α-cristobalite SiO2(101) slab with 4.9 Si-H terminations per nm² of surface, reaction Si-H* + Ru(tmm)(CO)3 → Si-Ru(CO)3(tmm·H)* (Ru(tmm)(CO)3 = tricarbonyl(trimethylenemethane)ruthenium), 1.63 nm² supercell by rev-vdW-DF2//r²SCAN+rVV10 (remark: r2SCAN+rVV10 missed its lab check on barriers) -> Ea from the adsorbed state 2.55 eV, energy of the transition state with respect to the separated reactants 2.20 eV